{"compound": "ZrRuIrZn", "space_group": "Pmmm", "method": "DFT-r2SCAN", "remark": "metallic, and in good metals electrons carry most of the heat", "B/G": 2.76, "longitudinal wave velocity [km s⁻¹]": 5.02, "transverse sound velocity [km s⁻¹]": 2.48, "mean acoustic wave velocity [km s⁻¹]": 2.78, "θD [K]": 334, "minimal lattice thermal conductivity (k_min) [W m⁻¹ K⁻¹]": 0.90}
{"compound": "Zn2(BO3)(OH)", "space_group": "P21", "method": "DFT-r2SCAN", "B/G": 1.31, "longitudinal wave velocity [km s⁻¹]": 4.03, "transverse sound velocity [km s⁻¹]": 2.48, "mean acoustic wave velocity [km s⁻¹]": 2.74, "θD [K]": 359, "minimal lattice thermal conductivity (k_min) [W m⁻¹ K⁻¹]": 0.97}
{"compound": "NiCrTe₄", "space_group": "C2/m", "method": "r²SCAN+rVV10", "remark": "metallic, and in good metals electrons carry most of the heat", "B/G": 3.00, "longitudinal wave velocity [km s⁻¹]": 2.88, "transverse sound velocity [km s⁻¹]": 1.38, "mean acoustic wave velocity [km s⁻¹]": 1.55, "θD [K]": 159, "minimal lattice thermal conductivity (k_min) [W m⁻¹ K⁻¹]": 0.37}
{"compound": "Co₂Fe₃V(PO₄)₆", "space_group": "P1", "method": "r²SCAN+U", "B/G": 2.70, "longitudinal wave velocity [km s⁻¹]": 7.81, "transverse sound velocity [km s⁻¹]": 3.89, "mean acoustic wave velocity [km s⁻¹]": 4.36, "θD [K]": 568, "minimal lattice thermal conductivity (k_min) [W m⁻¹ K⁻¹]": 1.7}
{"compound": "Nb₃TeI₄Cl₃", "space_group": "P3m1", "method": "r²SCAN+rVV10", "B/G": 1.68, "longitudinal wave velocity [km s⁻¹]": 2.90, "transverse sound velocity [km s⁻¹]": 1.67, "mean acoustic wave velocity [km s⁻¹]": 1.85, "θD [K]": 179, "minimal lattice thermal conductivity (k_min) [W m⁻¹ K⁻¹]": 0.36}
{"compound": "Na₂AuBi", "space_group": "Cmcm", "method": "r²SCAN+rVV10", "B/G": 1.98, "longitudinal wave velocity [km s⁻¹]": 2.56, "transverse sound velocity [km s⁻¹]": 1.41, "mean acoustic wave velocity [km s⁻¹]": 1.57, "θD [K]": 158, "minimal lattice thermal conductivity (k_min) [W m⁻¹ K⁻¹]": 0.34}
{"compound": "FrTaB₂O₆", "space_group": "Pmn2₁", "method": "DFT-r2SCAN", "B/G": 3.10, "longitudinal wave velocity [km s⁻¹]": 5.08, "transverse sound velocity [km s⁻¹]": 2.42, "mean acoustic wave velocity [km s⁻¹]": 2.72, "θD [K]": 330, "minimal lattice thermal conductivity (k_min) [W m⁻¹ K⁻¹]": 0.92}
{"compound": "Sr₃Cu₂FeO₉", "space_group": "P3̄m1", "method": "DFT-r2SCAN", "remark": "metallic, and in good metals electrons carry most of the heat", "B/G": 1.93, "longitudinal wave velocity [km s⁻¹]": 6.57, "transverse sound velocity [km s⁻¹]": 3.64, "mean acoustic wave velocity [km s⁻¹]": 4.05, "θD [K]": 538, "minimal lattice thermal conductivity (k_min) [W m⁻¹ K⁻¹]": 1.5}
{"compound": "thorium(IV) chloride (ThCl₄)", "space_group": "I4₁/amd", "method": "r²SCAN+rVV10", "B/G": 1.98, "longitudinal wave velocity [km s⁻¹]": 3.84, "transverse sound velocity [km s⁻¹]": 2.11, "mean acoustic wave velocity [km s⁻¹]": 2.35, "θD [K]": 234, "minimal lattice thermal conductivity (k_min) [W m⁻¹ K⁻¹]": 0.50}
{"compound": "TiCoZn", "space_group": "P4mm", "method": "DFT-r2SCAN", "remark": "metallic, and in good metals electrons carry most of the heat", "B/G": 1.82, "longitudinal wave velocity [km s⁻¹]": 5.70, "transverse sound velocity [km s⁻¹]": 3.21, "mean acoustic wave velocity [km s⁻¹]": 3.57, "θD [K]": 446, "minimal lattice thermal conductivity (k_min) [W m⁻¹ K⁻¹]": 1.2}
{"compound": "Ba₂ScPd₃As₄", "space_group": "P4̄m2", "method": "DFT-r2SCAN", "remark": "metallic, and in good metals electrons carry most of the heat", "B/G": 2.04, "longitudinal wave velocity [km s⁻¹]": 4.16, "transverse sound velocity [km s⁻¹]": 2.26, "mean acoustic wave velocity [km s⁻¹]": 2.53, "θD [K]": 268, "minimal lattice thermal conductivity (k_min) [W m⁻¹ K⁻¹]": 0.61}
{"compound": "Ti₂FeIr", "space_group": "P4/mmm", "method": "DFT-r2SCAN", "remark": "metallic, and in good metals electrons carry most of the heat", "B/G": 2.12, "longitudinal wave velocity [km s⁻¹]": 5.51, "transverse sound velocity [km s⁻¹]": 2.96, "mean acoustic wave velocity [km s⁻¹]": 3.31, "θD [K]": 406, "minimal lattice thermal conductivity (k_min) [W m⁻¹ K⁻¹]": 1.1}
{"compound": "RbLi₆(BO₃)₂F", "space_group": "Pnma", "method": "DFT-r2SCAN", "B/G": 1.88, "longitudinal wave velocity [km s⁻¹]": 6.09, "transverse sound velocity [km s⁻¹]": 3.40, "mean acoustic wave velocity [km s⁻¹]": 3.78, "θD [K]": 512, "minimal lattice thermal conductivity (k_min) [W m⁻¹ K⁻¹]": 1.5}
{"compound": "La4GaAl", "space_group": "C2/m", "method": "DFT-r2SCAN", "remark": "metallic, and in good metals electrons carry most of the heat", "B/G": 1.59, "longitudinal wave velocity [km s⁻¹]": 3.28, "transverse sound velocity [km s⁻¹]": 1.92, "mean acoustic wave velocity [km s⁻¹]": 2.13, "θD [K]": 205, "minimal lattice thermal conductivity (k_min) [W m⁻¹ K⁻¹]": 0.41}
{"compound": "La₃Au₈Al₃", "space_group": "C2/m", "method": "DFT-r2SCAN", "remark": "metallic, and in good metals electrons carry most of the heat", "B/G": 3.04, "longitudinal wave velocity [km s⁻¹]": 3.46, "transverse sound velocity [km s⁻¹]": 1.65, "mean acoustic wave velocity [km s⁻¹]": 1.86, "θD [K]": 200, "minimal lattice thermal conductivity (k_min) [W m⁻¹ K⁻¹]": 0.49}
{"compound": "Y₂AuGa", "space_group": "P2₁/m", "method": "DFT-r2SCAN", "remark": "metallic, and in good metals electrons carry most of the heat", "B/G": 1.98, "longitudinal wave velocity [km s⁻¹]": 4.16, "transverse sound velocity [km s⁻¹]": 2.28, "mean acoustic wave velocity [km s⁻¹]": 2.55, "θD [K]": 263, "minimal lattice thermal conductivity (k_min) [W m⁻¹ K⁻¹]": 0.58}
{"compound": "C₁₈H₂₀Ag₂N₄O₆S₂", "space_group": "P1̄", "method": "r²SCAN+rVV10", "B/G": 2.31, "longitudinal wave velocity [km s⁻¹]": 3.39, "transverse sound velocity [km s⁻¹]": 1.78, "mean acoustic wave velocity [km s⁻¹]": 1.99, "θD [K]": 277, "minimal lattice thermal conductivity (k_min) [W m⁻¹ K⁻¹]": 0.84}
{"compound": "SrVF₅", "space_group": "C2/c", "method": "r²SCAN+U", "B/G": 2.82, "longitudinal wave velocity [km s⁻¹]": 5.49, "transverse sound velocity [km s⁻¹]": 2.70, "mean acoustic wave velocity [km s⁻¹]": 3.03, "θD [K]": 357, "minimal lattice thermal conductivity (k_min) [W m⁻¹ K⁻¹]": 0.95}
{"compound": "YbPd2Sn", "space_group": "Fm-3m", "method": "DFT-r2SCAN", "remark": "metallic, and in good metals electrons carry most of the heat", "B/G": 3.53, "longitudinal wave velocity [km s⁻¹]": 3.71, "transverse sound velocity [km s⁻¹]": 1.68, "mean acoustic wave velocity [km s⁻¹]": 1.90, "θD [K]": 212, "minimal lattice thermal conductivity (k_min) [W m⁻¹ K⁻¹]": 0.55}
{"compound": "Ni₃Pd₃Pt", "space_group": "R3̄", "method": "DFT-r2SCAN", "remark": "metallic, and in good metals electrons carry most of the heat", "B/G": 2.95, "longitudinal wave velocity [km s⁻¹]": 4.76, "transverse sound velocity [km s⁻¹]": 2.30, "mean acoustic wave velocity [km s⁻¹]": 2.58, "θD [K]": 324, "minimal lattice thermal conductivity (k_min) [W m⁻¹ K⁻¹]": 0.93}
{"compound": "BaPtCuAl₅", "space_group": "Imm2", "method": "DFT-r2SCAN", "remark": "metallic, and in good metals electrons carry most of the heat", "B/G": 1.39, "longitudinal wave velocity [km s⁻¹]": 5.19, "transverse sound velocity [km s⁻¹]": 3.14, "mean acoustic wave velocity [km s⁻¹]": 3.47, "θD [K]": 385, "minimal lattice thermal conductivity (k_min) [W m⁻¹ K⁻¹]": 0.89}
{"compound": "Ag₂In₂Bi", "space_group": "P4/mbm", "method": "DFT-r2SCAN", "remark": "metallic, and in good metals electrons carry most of the heat", "B/G": 6.18, "longitudinal wave velocity [km s⁻¹]": 2.78, "transverse sound velocity [km s⁻¹]": 1.01, "mean acoustic wave velocity [km s⁻¹]": 1.15, "θD [K]": 120, "minimal lattice thermal conductivity (k_min) [W m⁻¹ K⁻¹]": 0.33}
{"compound": "MgPd6Te2", "space_group": "P-62m", "method": "DFT-r2SCAN", "remark": "metallic, and in good metals electrons carry most of the heat", "B/G": 5.97, "longitudinal wave velocity [km s⁻¹]": 3.86, "transverse sound velocity [km s⁻¹]": 1.43, "mean acoustic wave velocity [km s⁻¹]": 1.62, "θD [K]": 187, "minimal lattice thermal conductivity (k_min) [W m⁻¹ K⁻¹]": 0.56}
{"compound": "Pd₂AgAl₈", "space_group": "C2/m", "method": "DFT-r2SCAN", "remark": "metallic, and in good metals electrons carry most of the heat", "B/G": 1.98, "longitudinal wave velocity [km s⁻¹]": 6.09, "transverse sound velocity [km s⁻¹]": 3.34, "mean acoustic wave velocity [km s⁻¹]": 3.73, "θD [K]": 440, "minimal lattice thermal conductivity (k_min) [W m⁻¹ K⁻¹]": 1.1}